First-principles data

formula  system  functional  remark  result
clean rutile SnO₂(110) surface after O → 2 F exchange at 4.7 O sites per nm²  in-plane supercell area: 1.29 nm2  r2SCAN+rVV10  sensitive to the slab's thickness  mean Bader charge before the modification (surface Sn bonded to 1 F of the added atoms) 2.53 e; mean Bader charge after the modification (surface Sn bonded to 1 F of the added atoms) 2.65 e; mean length of the intact back bonds to O before the modification (surface Sn bonded to 1 F of the added atoms) 2.035 Å; mean length of the intact back bonds to O after the modification (surface Sn bonded to 1 F of the added atoms) 2.090 Å
bare TiO₂-terminated tetragonal SrTiO₃(001) after adsorption of 7.4 HF per nm²  in-plane supercell area: 1.21 nm2  r2SCAN+rVV10  a rebuilt layer, which a real surface needn't reach  mean Bader charge before the modification (lifted surface O bonded to 2 H of the added atoms) -1.25 e; mean Bader charge after the modification (lifted surface O bonded to 2 H of the added atoms) -1.22 e; mean length of the intact back bonds to Ti before the modification (lifted surface O bonded to 2 H of the added atoms) 1.984 Å; mean length of the intact back bonds to Ti after the modification (lifted surface O bonded to 2 H of the added atoms) 2.132 Å
HCl-dosed β-Si₃N₄(10-10) with 4.5 nm⁻² NH₂ and 4.5 nm⁻² NH, at HCl coverage 4.5 nm⁻²  in-plane supercell area: 1.32 nm2  r2SCAN+rVV10  -  mean Bader charge before the modification (surface Si bonded to 1 Cl of the added atoms) 3.21 e; mean Bader charge after the modification (surface Si bonded to 1 Cl of the added atoms) 3.17 e; mean length of the intact back bonds to N before the modification (surface Si bonded to 1 Cl of the added atoms) 1.733 Å; mean length of the intact back bonds to N after the modification (surface Si bonded to 1 Cl of the added atoms) 1.713 Å
GaN(0001) with 1.9 × 10¹⁴ HF/cm² adsorbed on an initial termination of 75% Ga–OH and 25% Ga–H₂O  in-plane supercell area: 1.05 nm2  r2SCAN+rVV10  a rebuilt layer, which a real surface needn't reach; the polar slab has an unscreened field; the starting surface has a lower form  mean Bader charge before the modification (lifted surface Ga bonded to 1 F of the added atoms) 1.74 e; mean Bader charge after the modification (lifted surface Ga bonded to 1 F of the added atoms) 2.06 e; mean length of the intact back bonds to N before the modification (lifted surface Ga bonded to 1 F of the added atoms) 1.945 Å; mean length of the intact back bonds to N after the modification (lifted surface Ga bonded to 1 F of the added atoms) 2.070 Å
amorphous Si₂N₂O surface carrying 1.7 NH₂, 3.4 OH and 3.4 NH per nm², with 3.4 HF per nm² adsorbed  in-plane supercell area: 1.18 nm2  r2SCAN+rVV10  a rebuilt layer, which a real surface needn't reach; one patch of a glass that a learned potential made; the starting surface has a lower form  mean Bader charge before the modification (surface N bonded to 1 H of the added atoms) -2.38 e; mean Bader charge after the modification (surface N bonded to 1 H of the added atoms) -2.02 e; mean length of the intact back bonds to Si before the modification (surface N bonded to 1 H of the added atoms) 1.746 Å; mean length of the intact back bonds to Si after the modification (surface N bonded to 1 H of the added atoms) 1.703 Å
initially bare hexagonal La2O3(0001), after adsorbing 5.8 HBr per nm²  1.20 nm² cell  r2SCAN+rVV10  a rebuilt layer, which a real surface needn't reach  mean Bader charge before the modification (surface La bonded to 2 Br of the added atoms) 2.09 e; mean Bader charge after the modification (surface La bonded to 2 Br of the added atoms) 2.10 e; mean length of the intact back bonds to O before the modification (surface La bonded to 2 Br of the added atoms) 2.516 Å; mean length of the intact back bonds to O after the modification (surface La bonded to 2 Br of the added atoms) 2.551 Å
Cl-terminated Ge(111) (one Cl per top Ge) with 2.4 O per nm² adsorbed  in-plane supercell area: 1.25 nm2  r2SCAN+rVV10  a rebuilt layer, which a real surface needn't reach  mean Bader charge before the modification (surface Ge bonded to 1 O of the added atoms) 0.26 e; mean Bader charge after the modification (surface Ge bonded to 1 O of the added atoms) 0.88 e; mean length of the intact back bonds to Ge before the modification (surface Ge bonded to 1 O of the added atoms) 2.439 Å; mean length of the intact back bonds to Ge after the modification (surface Ge bonded to 1 O of the added atoms) 2.411 Å
monolayer-H-terminated 4H-SiC(000-1), one H per surface C atom, after adsorbing 1.0 HCl per nm²  in-plane supercell area: 0.98 nm2  r2SCAN+rVV10  a rebuilt layer, which a real surface needn't reach; on the hexagonally stacked one of this polytype's two terraces  mean Bader charge before the modification (surface Si bonded to 1 Cl of the added atoms) 2.91 e; mean Bader charge after the modification (surface Si bonded to 1 Cl of the added atoms) 2.89 e; mean length of the intact back bonds to C before the modification (surface Si bonded to 1 Cl of the added atoms) 1.873 Å; mean length of the intact back bonds to C after the modification (surface Si bonded to 1 Cl of the added atoms) 1.885 Å
initially bare W(110), after adsorbing 14.2 N per nm²  0.85 nm² cell  r2SCAN+rVV10  a rebuilt layer, which a real surface needn't reach  mean Bader charge before the modification (surface W bonded to 3 N of the added atoms) -0.07 e; mean Bader charge after the modification (surface W bonded to 3 N of the added atoms) 1.13 e; mean length of the intact back bonds to W before the modification (surface W bonded to 3 N of the added atoms) 2.716 Å; mean length of the intact back bonds to W after the modification (surface W bonded to 3 N of the added atoms) 2.870 Å
GaAs(110) + 8.9 O/nm² (adsorbed on the bare surface)  in-plane supercell area: 1.35 nm2  r2SCAN+rVV10  a rebuilt layer, which a real surface needn't reach  mean Bader charge before the modification (lifted surface As bonded to 2 O of the added atoms) -0.63 e; mean Bader charge after the modification (lifted surface As bonded to 2 O of the added atoms) 1.52 e